Computed values

r2SCAN meta-GGA predicts that an O atom (bonded to 2 In and 2 Zn; 3.25 Å from the defect) at an O vacancy holding two H (charge +2; as one H on metal and a hydroxyl; the missing O was bonded to 2 In and 2 Zn; nearest metals Zn at 1.7 Å, Zn at 1.9 Å, In at 2.9 Å, In at 3.4 Å and Ga at 3.5 Å) in a-InGaZnO₄ obtained at a quenching rate of 270 K ps⁻¹ (remark: such values missed their lab check; a learned potential made the glass; includes a lasting rearrangement of the glass) has a ¹⁷O quadrupole coupling constant (C_Q) of -0.93 MHz and an electric-field-gradient (EFG) asymmetry η of 0.60.

r2SCAN meta-GGA predicts that an O atom (bonded to 1 In and 3 Zn; 2.99 Å from the defect) at interstitial H (charge -1; as a hydroxyl; nearest metals In at 2.3 Å, Zn at 2.4 Å, Zn at 2.6 Å, In at 2.7 Å and Zn at 2.7 Å) in amorphous ternary oxide containing indium and zinc in a mole ratio of 1 to 3 (remark: such values missed their lab check; a learned potential made the glass; it may ionize in a larger cell; metals trap two of the electrons, and in HSE06 such forms are almost never as stable as charge +1; the sign means little, as η is near 1) has a ¹⁷O quadrupole coupling constant (C_Q) of -3.45 MHz and an electric-field-gradient (EFG) asymmetry η of 0.97.

LAK on r2SCAN geometries predicts that an O atom (bonded to 2 In and 1 Zn; to 3 In and 1 Zn without the defect; 2.68 Å from the defect) at interstitial H (charge -1; as a hydroxyl; nearest metals Zn at 2.5 Å, In at 2.6 Å, In at 2.6 Å, In at 3.0 Å and In at 3.3 Å) in a-In–Ga–Zn–O with cation ratio In:Ga:Zn = 10:1:1 (remark: such values missed their lab check; a learned potential made the glass; it may ionize in a larger cell; metals trap two of the electrons, and in HSE06 such forms are almost never as stable as charge +1) has a ¹⁷O quadrupole coupling constant (C_Q) of 2.86 MHz.

r2SCAN with semicore states gives an O atom (bonded to 2 In and 1 Ga at 1.84 to 2.14 Å) (the lower in coupling of 2 such) in amorphous ternary oxide containing indium and gallium in a mole ratio of 1 to 1 (pristine, quenched model 2) (remark: such values missed their lab check; a learned potential made the glass; the sign means little, as η is near 1) a ¹⁷O quadrupole coupling constant (C_Q) of -4.59 MHz.

LAK on r2SCAN geometries gives an O atom (neighbours Ga at 1.92 Å (which has 4 O), Zn at 1.99 Å (4 O), In at 2.15 Å (5 O), In at 2.48 Å (6 O); 2.55 Å from the defect) at an O vacancy (charge 0; the missing O was bonded to 2 In, 1 Ga and 1 Zn; nearest metals In at 1.4 Å, Ga at 1.7 Å, Zn at 2.5 Å, In at 2.5 Å and In at 3.7 Å) in amorphous In-Ga-Zn oxide (In:Ga:Zn = 3:1:1) (remark: such values missed their lab check; a learned potential made the glass) a ¹⁷O quadrupole coupling constant (C_Q) of 2.61 MHz and an electric-field-gradient (EFG) asymmetry η of 0.67.

r2SCAN meta-GGA gives an O atom (bonded to 3 In and 1 Zn; 3.47 Å from the defect) at interstitial H (charge -1; as H on metal; nearest metals In at 2.0 Å, In at 2.1 Å, In at 2.3 Å, Zn at 2.8 Å and Ga at 3.4 Å) in a-In–Ga–Zn–O with cation ratio In:Ga:Zn = 5:1:3 (remark: such values missed their lab check; a learned potential made the glass; usually not the lowest form at this charge) a ¹⁷O quadrupole coupling constant (C_Q) of 2.14 MHz and an electric-field-gradient (EFG) asymmetry η of 0.77.

LAK on r2SCAN geometries predicts that an O atom (bonded to 3 In; 3.91 Å from the defect) at interstitial H (charge -1; as a hydroxyl; nearest metals In at 2.6 Å, In at 2.6 Å, In at 2.8 Å, In at 2.9 Å and In at 3.0 Å) in amorphous In2O3 (remark: such values missed their lab check; a learned potential made the glass; it may ionize in a larger cell; metals trap two of the electrons, and in HSE06 such forms are almost never as stable as charge +1; includes a lasting rearrangement of the glass) has a ¹⁷O quadrupole coupling constant (C_Q) of 4.50 MHz.

r2SCAN meta-GGA gives an O atom (bonded to 1 In, 1 Ga and 2 Zn; 3.39 Å from the defect) at an O vacancy holding two H (charge +2; as one H on metal and a hydroxyl; the missing O was bonded to 2 In, 1 Ga and 1 Zn; nearest metals Zn at 1.9 Å, In at 2.2 Å, Ga at 2.4 Å, In at 2.6 Å and Zn at 3.2 Å) in a-In–Ga–Zn–O with cation ratio In:Ga:Zn = 2:1:2 (remark: such values missed their lab check; a learned potential made the glass) a ¹⁷O quadrupole coupling constant (C_Q) of 3.24 MHz and an electric-field-gradient (EFG) asymmetry η of 0.60.